DFT results

formula & symmetry & functional & shear modulus μ [GPa] & E [GPa] \\
\hline
cubic HoPt$_3$ & #221 & r²SCAN & 80 & 211 \\